First-principles data

## BaTiF6(11-20) grown on ZnTe(110)
r2SCAN+rVV10 results
separation work: 0.143 J/m^2
minimum interfacial distance: 2.48 Å
interface dipole (ID): -0.124 eV

## Fm-3m Au(111) on R-3 CaPdF6(01-12)
r2SCAN+rVV10 results
remark: this method failed a lab check: work of separation
separation work: 0.525 J/m^2

## ScPt3(100) grown on ZnTe(100)
r2SCAN+rVV10 results
remark: this method failed a lab check: work of separation
separation work: 2.09 J/m^2

## InSb(111)A grown on CaMg2Bi2(0001)
r2SCAN+rVV10 results
separation work: 0.866 J/m^2
minimum interfacial distance: 2.86 Å

## P63mc PbI2(0001) on R-3m Ca2AsI(0001)
r2SCAN+rVV10 results
separation work: 0.129 J/m^2
minimum interfacial distance: 4.05 Å
interface dipole (ID): 0.0683 eV

## Im-3m Fe(100) on Fm-3m LiF(100)
r2SCAN+rVV10 results
remark: this method failed a lab check: work of separation
separation work: 0.728 J/m^2

## CdAs2(110) grown on Sr3SiO5(110)
r2SCAN+rVV10 results
separation work: 0.995 J/m^2
minimum interfacial distance: 2.03 Å
interface dipole (ID): 1.99 eV

## Fm-3m Au(100) on Fm-3m SrSe(100)
r2SCAN+rVV10 results
remark: this method failed a lab check: work of separation
separation work: 0.998 J/m^2

## BL Hf3Se2
r2SCAN+rVV10 results
remark: this method failed a lab check: work of separation
interfacial work of separation: 0.499 J/m^2

## Fm-3m LiCl(100) on F-43m BeSe(100)
r2SCAN+rVV10 results
separation work: 0.602 J/m^2
minimum interfacial distance: 2.12 Å
interface dipole (ID): -1.86 eV

## AgI(110) grown on NaH(100)
r2SCAN+rVV10 results
separation work: 0.445 J/m^2
minimum interfacial distance: 1.74 Å
interface dipole (ID): 2.07 eV

## SrHg(110) grown on NaCl(110), coincidence cell 3
r2SCAN+rVV10 results
remark: this method failed a lab check: work of separation
separation work: 0.833 J/m^2